| crystal | symmetry | case | method | result | experiment |
|---|---|---|---|---|---|
| ThCu2RaSe4 | C2/m | - | r2SCAN+rVV10 | volume 26.7 Å³ per atom | - |
| SnPt2Sc | Fm-3m | - | r²SCAN | calculated band gap 0.00 eV | - |
| pyrite-type PtBi2 | Pa-3 | - | r²SCAN | density 13.13 g/cm³; energy above competing phases 11 meV/atom; cohesive energy 3.68 eV/atom; states at Fermi level 0.277 per eV per atom | density = 13.526 g/cm³ (pyrite, 298 K) |
| NbO2F | P3121 | no spin | r2SCAN+rVV10 | energy of formation -3.11 eV per atom | - |
| AgBiTe2 | P3m1 | - | r2SCAN+rVV10 | density 7.32 g/cm³; energy above competing phases 29 meV/atom; cohesive energy 2.85 eV/atom | AgBiTe2 (room-temperature phase, hexagonal): density = 8.3 g/cm³ (298 K, not thermodynamically stable, X-ray) |
| Au3IrLu4 | Im-3m | - | r²SCAN | volume 20.7 Å³ per atom | - |
| Cd2RbCs3O4 | P21 | - | r²SCAN | volume 23.2 Å³ per atom | - |
| Bi2YbO4Br | P4/mmm | - | r²SCAN | density 8.89 g/cm³; energy above competing phases -62 meV/atom; cohesive energy 4.45 eV/atom | - |